Calculated properties

With PET-OMat-S (machine-learned potential), we obtain for tetragonal HfRhPdZn [I-4m2, tetragonal] a V/N of 15.8 A^3/atom.
Calculations on rhombohedral Sc₄PtNi₂Al [R-3m, rhombohedral] (ε_biax = -1.5% in the (0001) plane) with r2SCAN yield a strain perpendicular to the (0001) plane of 1.487 %.
With HSE06, we obtain for triclinic Pd₂CoNiSb₈ [P-1, triclinic] (ε_biax = +1.5% in the (001) plane) a computed bandgap of 0.00 eV.
Calculations on CTe2 [Pbcn] with PET-OMAD-S+D3(BJ) (machine-learned potential) yield a V/N of 24.7 A^3/atom.